Simulation summary

the gas-phase dissociation AlCl(OMe) → AlCl + OCH3 by B2GP-PLYP-D3(BJ)//ωB97X-D3(BJ) (remark: not checked against measurements) → energy required to break the bond at T = 0 K 2.87 eV
diffusion of the Al self-interstitial along the (211) twin boundary in θ-CuAl2 by DFT (r2SCAN) (remark: not checked against measurements; the defect's lowest form includes an antisite, and might come apart) → point-defect segregation energy from bulk CuAl$_2$ (negative if exothermic) -0.74 eV
amorphous InGaZnO4 (cooled at 3 K/ps), Ga atom (bonded to 5 O at 1.83 to 2.21 Å), defect-free, quenched sample 1 by DFT (r2SCAN) (remark: such values missed their lab check; a learned potential made the glass) → NQCC C_Q for Ga-71 -13.1 MHz, electric field gradient asymmetry parameter 0.64
amorphous InGaO_x (In/Ga = 1/1), O atom (neighbours Ga at 1.93 Å (which has 4 O), In at 2.08 Å (5 O), In at 2.22 Å (6 O), In at 2.32 Å (6 O); 2.05 Å from the defect) at an O vacancy (charge +2; the missing O was bonded to 4 In; nearest metals In at 2.1 Å, In at 2.2 Å, In at 2.5 Å, In at 2.7 Å and Ga at 3.7 Å), 1 eV broadening, energy scale calibrated to ZnO's measured peak by LAK with a full core hole on r2SCAN geometries (remark: not checked against measurements; a learned potential made the glass) → σ$_{peak}$ (O K-edge absorption, 1st of 3 peaks) 1.28 Mb, O K-edge XAS peak cross-section (peak 2 of 3) 0.77 Mb, O K-edge XANES intensity at the top of peak 3 of 3 (as a cross section) 0.39 Mb
AlHf in No. 63, aluminum-site vacancy by PBEsol + defect scattering theory (remark: not checked against measurements) → direction-averaged residual resistivity per atomic percent in the dilute limit 29.3 μΩ cm per at.%
SiH3SiH2 adsorbed on Si-terminated Mo5Si3(110) by rev-vdW-DF2 → nearest-neighbour Si_ads–Mo_surf distance 2.49 angstrom, nearest-neighbour H_ads–Mo_surf distance 1.86 angstrom, d$_{max}$(Si-H) within the adsorbate 1.63 angstrom, Si–Si bond length in the adsorbate 2.35 angstrom
zinc-blende-type AlN alloyed with Mg and Hf at cation fractions of 12.5% and 12.5%, respectively, stress-free, one quasi-random Al36Mg6Hf6N48 cell by HSE06 on r2SCAN+rVV10 geometries (remark: not checked against measurements) → VBO vs. wurtzite phase, anion-site alignment -0.34 eV, shift of the conduction band minimum from its wurtzite-phase value, referenced to the anions -0.34 eV
polar orthorhombic (Pca21) Hf$_{0.5}$Zr$_{0.5}$O$_2$ with La on 6.25% of the cation sites and compensating vacancies on 1.56% of the O sites, (001) film at -2% biaxial strain, one quasi-random Hf15Zr15La2O63 cell, uniform polarization reversal through the tetragonal structure by HSE06 on r2SCAN+rVV10 geometries (remark: the tetragonal structure is distorted) → calculated VBM–CBM gap (at the transition state) 5.50 eV
OH-terminated amorphous HfO$_2$ (6.7 OH nm⁻²), reaction [CH3S]* + Hf(NMe2)4 → NMe2* + [CH3S]Hf(NMe2)3 (Hf(NMe2)4 = tetrakis(dimethylamido)hafnium) at a full inhibitor layer of methanethiol (bound by MeSH + OH* → CH3S* + H2O; 3.3 per nm²), 1.19 nm² cell by rev-vdW-DF2//r2SCAN+rVV10 (remark: not checked against measurements; from a constrained structure, not a true saddle; one patch of a glass that a learned potential made; the products lie above the transition state) → saddle-point energy relative to the isolated reactants -0.20 eV
HI on a β-Si$_3$N$_4$(0001) substrate with NH$_2$ and NH areal densities of 6.0 and 6.0 nm⁻², respectively, coverage 0.67 per nm², intact by r2SCAN+rVV10 (remark: not checked against measurements; at best metastable, as a reacted form is lower in r2SCAN+rVV10) → E$_{ads}$ (negative for stable adsorption) -0.27 eV
polar dissociation of an isolated SeO$_2$F molecule to SeO$_2$⁺ and F⁻ by electron impact by CCSD(T)//ωB97X-D3(BJ) (remark: not checked against measurements) → thermochemical threshold at 0 K 10.07 eV
a-SiO$_2$ with F at an areal density of 4.1 × 10¹⁴ cm⁻², etch step (*O)2SiF2 + HF(g) + NH3(g) → (*O)SiF3 + *OH + NH3(g) (HF breaking the Si-O back bond, with NH3 as the proton's relay), at the Si that starts bonded to F at 1.56, F at 1.58, O at 1.60 and O at 1.61 Å, whose 1.61 Å bond breaks, 1.45 nm² cell by r2SCAN+rVV10 (remark: not checked against measurements; one patch of a glass that a learned potential made; one site of one small amorphous model; the surface is metastable, as it has a lower form) → overall reaction energy (isolated reactants to isolated products) -0.39 eV, relative energy of the adsorbed product state (separated reactants = 0) -1.18 eV, E$_{des}$ of the gaseous product 0.79 eV
H$_2$O on a-Al$_2$O$_3$ with 7.2 F per nm², coverage 0.90 per nm², intact by r2SCAN+rVV10 (remark: one small patch, and a learned potential made the glass; the surface is metastable, as it has a lower form; a bond of the surface opens) → shortest interfacial O-Al bond, adsorbate O to substrate Al 1.95 angstrom, min. d(H···F), H-bond with the adsorbed molecule's O-H as the donor 1.94 angstrom, largest O-H bond length change upon adsorption 0.023 angstrom
H-terminated Si(001)-(2×1) except at the reaction site, reaction H2O(g) → OH* + H* (dissociative adsorption) at the two atoms of one dimer (bare Si and bare Si), 2.36 nm² cell by HSE06-D3(BJ)//r2SCAN+rVV10 with a CCSD(T) cluster correction (remark: r2SCAN+rVV10 missed its lab check on barriers) → E$_a$ from the adsorbed state 0.36 eV, energy of the transition state above the separated reactants -0.31 eV, reverse reaction barrier 2.40 eV
wurtzite OZn in No. 186, molybdenum-on-zinc substitution, charge +4, no free-carrier scattering, averaged over directions by HSE06 (partly with r2SCAN force constants) + T-matrix and Boltzmann transport (remark: the same calculation in r2SCAN missed its lab check on dopants that give free carriers; the defect's scattering is probably a little low; the change in the bonds probably reaches beyond the atoms calculated; rough, as an atom is too loosely held to be harmonic) → defect concentration for a 10% reduction in lattice thermal conductivity at 300 K 1.9e+18 cm⁻³, defect concentration for a 50% reduction in lattice thermal conductivity at 300 K 3.8e+19 cm⁻³
4H-SiC in P63mc, Ge on Si's site next to interstitial H, 4H polytype, charge +1, on the Si site with 4 C at 1.89 to 1.90 Å, atom: Si with 4 C at 1.84 to 2.03 Å, 1.8 Å from the defect by PBEsol ΔSCF on r2SCAN geometries (remark: such values missed their lab check; the frozen core may make Si's shifts 10 to 20% too large) → Si 2p XPS chemical shift vs. the equivalent site in the defect-free crystal 0.90 eV, ΔE$_B$(Si 2p) relative to the perfect-crystal Si site average 0.88 eV
γ-InSe in R3m, C on Se's site, on the 3a site with 3 In neighbours at a mean 2.65 Å by hybrid DFT (HSE06) → nearest-neighbor C-In distance (charge state 0) 2.16 angstrom, carbon displacement from the lattice site in the 0 charge state 0.66 angstrom, nearest-neighbor C-In distance (charge state -1) 2.16 angstrom, carbon displacement from the lattice site in the -1 charge state 0.59 angstrom
clean Cu(100) surface after uptake of 3.9 N atoms/nm², 1.01 nm² cell by r2SCAN+rVV10 (remark: from a provisional projection) → mean ICOHP of the intact Cu–Cu back bonds before modification, for surface Cu bonded to 1 N of the added atoms -0.86 eV, mean ICOHP of remaining copper–copper back bonds after the modification at surface Cu attached to 1 added N -0.73 eV
wurtzite GaN with Zn on 25% of the cation sites and Ti on 25% of the cation sites, stress-free, one quasi-random Ga24Zn12Ti12N48 cell by DFT (r2SCAN) (remark: the same calculation in HSE06 missed its lab check) → calculated VBM–CBM gap (counting any defect levels) 1.44 eV
Zr in P63/mmc, Zr migration by the vacancy mechanism, self-diffusion by RPBE on r2SCAN geometries → activation energy of diffusion with equilibrium vacancies 2.66 eV
lone ruthenium atom on a free-standing one-layer 1H-NbS$_2$ membrane with one vacant S column (two S atoms missing) by rev-vdW-DF2 (remark: the same calculation in r2SCAN+rVV10 missed its lab check) → E$_{sheet}$ + E$_{free}$ atom − E$_{sheet}$+atom at the most stable site 7.05 eV, relative energy of the permeation transition state (reference: isolated atom) -5.11 eV, most favourable site energy per Ru atom relative to bulk Ru 0.11 eV, transition-state energy for passing through the sheet, relative to bulk Ru 2.05 eV, energy at the global minimum site vs. adatom on the pristine sheet -1.55 eV, energy relative to an adatom on the pristine sheet at the transition state for passing through 0.39 eV
2H-Se$_2$W, hydrogen in an interstitial position, 2H polytype, at the measured lattice, charge +1, D3h symmetry by DFT (PBEsol) → mean separation of the defect's hydrogen atom from 3 neighbouring tungsten atoms 1.913 angstrom
alpha-quartz GeO$_2$, magnesium-on-germanium substitution, charge -2, atom: O with 1 Ge at 1.69 Å and 1 Mg at 1.93 Å, 1.9 Å from the defect by DFT (r2SCAN) → QTAIM atomic charge of O in the ground state -1.31 e, Bader charge difference Δq of O (defective minus pristine crystal) -0.05 e
cubic In$_2$O$_3$, defect pair of a nitrogen-on-oxygen substitution and a silicon-on-indium substitution, charge +1, spin 1/2, on the In site with 6 O at a mean 2.19 Å, about C1 symmetry, nucleus: N with 3 In at 2.08 to 2.14 Å, part of the defect and with the most spin by hybrid DFT (HSE06) (remark: this charge is never the stable one) → ¹⁴N principal hyperfine coupling constant (smallest in magnitude) -9.62 MHz, nitrogen-14 hyperfine interaction tensor eigenvalue with the middle absolute value -10.0 MHz, largest-magnitude principal value of the ¹⁴N hyperfine tensor 111 MHz, core polarisation term of the ¹⁴N isotropic HFCC -42.3 MHz
La/Al co-doped SrTiO$_3$ perovskite (1 La replacing Sr and 1 Al replacing Ti per 4 f.u.), lowest arrangement found, (110) film at +2% biaxial strain, space group P1, pseudocubic axes a ≤ b by r2SCAN+rVV10 (remark: not checked against measurements; functionals disagree on how polar it is; for one orientation of the dopants; the cell is polar, so this may be a frozen ferroelectric's response; omits the quantum motion that keeps real SrTiO3 non-polar; includes local shifts around the defects) → P$_{ion}$ (formal charges) 5.7 μC cm⁻²
non-crystalline In–Ga–Zn oxide with [In]:[Ga]:[Zn] = 3:1:2, Zn atom (bonded to 5 O; 3.45 Å from the defect) at interstitial H (charge -1; as H on metal; nearest metals In at 1.8 Å, Ga at 2.2 Å, Zn at 2.3 Å, In at 3.1 Å and In at 3.3 Å) by HSE06 on r2SCAN geometries (remark: such values missed their lab check; a learned potential made the glass; usually not the lowest form at this charge) → ⁶⁷Zn quadrupolar coupling constant C_Q -20.1 MHz
gaseous GeMe2I, name: iododimethylgermanium by r2SCAN-D4//ωB97X-D3(BJ) (remark: not checked against measurements; probably a little low, as the bonds to iodine come out too short) → electron affinity (vertical) 1.24 eV, vertical detachment energy of the anion 2.60 eV
rutile O$_2$Ti, aluminum-on-titanium substitution, charge -1, atom: Ti with 6 O at 1.92 to 2.06 Å, 3.5 Å from the defect by DFT (r2SCAN) → QTAIM atomic charge of Ti in the ground state 2.33 e, Bader charge difference Δq of Ti (defective minus pristine crystal) -0.01 e
gas-phase Ru(CO)$_4$⁺ production via e⁻ + Ru(CO)$_4$(NH$_3$) → Ru(CO)$_4$⁺ + NH$_3$ + 2e⁻ by ωB97M-V//ωB97X-D3(BJ) (remark: not checked against measurements; far from the other functionals) → thermochemical threshold at 0 K 8.03 eV
dissociative electron capture by gaseous RhH(CO)$_2$ to give Rh(CO)$_2$⁻ and atomic hydrogen by CCSD(T)//ωB97X-D3(BJ) (remark: not checked against measurements) → thermochemical threshold at 0 K 0.76 eV
gaseous HfCl2(NH2)2 by PBE0-D3(BJ) → μ 3.12 D, energy of the highest-lying occupied molecular orbital -7.82 eV, calculated E$_{LUMO}$ − E$_{HOMO}$ 6.93 eV, ZPVE 135.2 kJ/mol, standard entropy S° at 298 K 402 J/(mol K), harmonic vibrational frequency of the most intense IR band 471 cm^-1
an adlayer of CO on Al/Sc-terminated Al3Sc(111), 1.16 nm² cell by r2SCAN+rVV10//rev-vdW-DF2 (remark: not checked against measurements; at best metastable in rev-vdW-DF2) → mean adsorption energy (per adsorbate, negative for favorable adsorption) at a surface density of 0.9 nm⁻² -1.15 eV, mean adsorption energy (per adsorbate, negative for favorable adsorption) at a surface density of 12.1 nm⁻² -0.77 eV, mean adsorption energy (per adsorbate, negative for favorable adsorption) at a surface density of 13.8 nm⁻² -0.70 eV